Crystal & System & Method & Hirshfeld charge of the Al atom (in the top atomic layer) [e] & Hirshfeld charge of the Al atom (in the second atomic layer) [e] & Hirshfeld charge of the Al atom (in the third atomic layer (between the dimer rows)) [e] & Hirshfeld charge of the Al atom (in the third atomic layer (under a dimer row)) [e] & Hirshfeld charge of the Al atom (in the fourth atomic layer (between the dimer rows)) [e] & Hirshfeld charge of the Al atom (in the fourth atomic layer (under a dimer row)) [e] \\
\hline
H-covered Si(001)-2×1, strained by −3.0% in its plane & neutral Al atom on Si's site, 2.22 nm² cell & r²SCAN+rVV10 & 0.16 & 0.07 & 0.07 & 0.06 & 0.06 & 0.04 \\